When Li10GeP2S12 (P4_2mc, No. 105) is calculated with HSE06, the volume is 19.4 Å³/atom.

We ran HSE06 on Pd6NiBi (P4/mmm) (remark: doubtful) and found that its volume is 15.8 Å³/atom.

When CrMoIr2 (P2/m, No. 10) is calculated with PET-OMat-S (machine-learned potential), the volume is 14.1 Å³/atom.

We ran rigid-ion Morse (force field) on Mg8TiSi3O16 (Pm) and found that its volume is 10.8 Å³/atom.